First-principles data

HSE06 + one-dimensional multiphonon theory gives Re on Hf's site in monoclinic HfO2 in P21/c (net spin 0 μB at charge -3 and 1 μB at charge -4, in a metastable form at charge -3) (remark: one charge is never the lowest (negative U); a lower electronic state was found; the repulsion is overstated; such values missed their lab check badly, and real capture can be far faster) an electron trapping cross-section at 300 K, direct multiphonon mechanism, trap charge -3 before capture of 1.7e-21 cm², an electron trapping cross-section at 150 K, direct multiphonon mechanism, trap charge -3 before capture of 2.5e-23 cm², an electron trapping cross-section at 450 K, direct multiphonon mechanism, trap charge -3 before capture of 1.3e-20 cm², a C_n (300 K, direct multiphonon capture, defect charge q = -3 before capture) of 1.6e-14 cm³/s and an apparent activation energy for thermally activated electron capture, from σ_n(T) near 300 K, capture at charge -3 of 0.14 eV.

r²SCAN + one-dimensional multiphonon theory with HSE06 coupling gives a Te dopant on an O site in m-ZrO2 (on the O site with 3 Zr neighbours at a mean 2.09 Å, net spin 0 μB at charge 0 and 1 μB at charge -1) (remark: from an extrapolated curve; near or past the s-wave limit, so it only shows fast capture; such values missed their lab check badly, and real capture can be far faster) an electron trapping cross-section at 300 K, direct multiphonon mechanism, trap charge 0 before capture of 1.4e-15 cm².